Computed values

When Cl-adsorbed In0.5Ga0.5As(110) (θ = 12.3 Cl/nm², initially adsorbate-free surface) (1.46 nm^2 surface supercell) is calculated with r²SCAN+rVV10 (remark: a rebuilt layer, which a real surface needn't reach; from a provisional projection; the alloy is an ordered stand-in), the ⟨ICOHP⟩ of intact In–As back bonds, before modification, surface In sites taking up 1 added Cl is -4.23 eV and the final-state average ICOHP of the unbroken back bonds to As of surface In atoms having 1 added Cl neighbours is -4.02 eV.